Simulation summary

trigonal InSnVCl6 [P312] / r2SCAN+U+rVV10 / effective mass of electrons 3.50 m₀
monoclinic LaY3S6 [P21/m] / r²SCAN / effective mass of electrons 0.76 m₀